crystal; symmetry; system; method; remark; ionization potential [eV]; experiment
rhombohedral Cs₆Pd₃C₄(11-20); No. 148; -; r2SCAN; -; 1.05; -
chalcopyrite cadmium silicon diarsenide(110); -; -; r2SCAN+rVV10; -; 5.45; -
trigonal Th₂Pa₂O₉(0001); No. 164; -; r2SCAN; -; 5.66; -
hexagonal lanthanum sesquioxide(0001); No. 164; -; r2SCAN; -; 5.71; -
Ba2Sr4Hf3O10S2; Cmce; (010) surface; r2SCAN; -; 5.09; -
orthorhombic KAcSiO₄(210); No. 62; -; r2SCAN; -; 5.84; -
2H-BaNiO3; P63/mmc; (10-10) surface, no spin; r2SCAN+U; -; 4.20; -
monoclinic TiSi₂O₆(110); No. 15; -; r2SCAN; -; 7.76; -
orthorhombic Mg₂ZnO₃(010); No. 63; -; r2SCAN; -; 4.51; -
Ba5Bi2S2; Cmc21; (130) surface; r2SCAN+rVV10; -; 3.24; -
Ga5O6N; P63mc; (10-10) surface; r2SCAN+rVV10; -; 7.53; -
orthorhombic CaLuAlO₄(100); No. 62; -; r2SCAN; -; 4.15; -
orthorhombic K₃NbO₃(O₂); No. 62; (011)-oriented surface; r2SCAN; -; 5.17; -
monoclinic neodymium orthotantalate (NdTaO₄); No. 14; (100)-oriented surface; r2SCAN; 4f levels left out; 5.92; -
monoclinic CsAlTe₂(010); No. 15; -; r2SCAN; -; 4.46; -
rock-salt CaSe; Fm-3m; (100) surface; r2SCAN; -; 4.99; -
orthorhombic copper(II) metasilicate (CuSiO₃); No. 51; (001)-oriented surface; r2SCAN+U+rVV10; -; 7.07; -
double perovskite Pb₂MgTeO₆(11-20); No. 148; -; r2SCAN+rVV10; -; 6.16; -
orthorhombic HgZn₄BeTe₆(301); No. 21; -; r2SCAN+rVV10; -; 5.38; -
monoclinic Li₅AuO₄(110); No. 12; -; r2SCAN; -; 4.37; -
cubic Ca₂PCl(100); No. 227; -; r2SCAN; -; 3.94; -
cubic silicon(IV) oxide (SiO₂); No. 229; (310)-oriented surface; r2SCAN; -; 6.36; SiO2 (amorphous): ionisation energy = 9.4 eV
Ba2Ca3Si2N6; C2/m; (110) surface; r2SCAN; -; 3.10; -
orthorhombic Sr₂Ca₂GeTe₂(110); No. 43; -; r2SCAN+rVV10; -; 3.58; -
Rb4TiO4; C2/c; (021) surface; r2SCAN; -; 2.56; -
tetragonal digallium pentatelluride (Ga₂Te₅); No. 87; (110)-oriented surface; r2SCAN+rVV10; -; 5.17; -
In3GeO6; Cmc21; (110) surface; r2SCAN; -; 5.63; -
Sr3Al2N4; Pnna; (001) surface; r2SCAN; -; 2.30; -
orthorhombic SrSn₂Se₅(001); No. 63; -; r2SCAN+rVV10; -; 6.12; -
trigonal Na₂RhF₆(10-11); No. 162; -; r2SCAN; -; 7.85; -
tetragonal Cs₂Cd₆S₇(100); No. 102; -; r2SCAN+rVV10; -; 5.30; -
tetragonal Sr₄GeS₂(112); No. 141; -; r2SCAN; -; 2.64; -